| Formula | Space group | Case | Theory | Residual resistivity ρ0 [μΩ·cm] | Specific residual resistivity of the defects ρ0/c [μΩ cm per % of sites] |
|---|---|---|---|---|---|
| TiSi2 | Fddd | randomly placed Ir atoms on Ti sites, 2.9 per 100 lattice sites, or 9% of the Ti sites, atoms at rest, averaged over directions | LDA + Kubo-Greenwood on PBEsol geometries | 111 | 39 |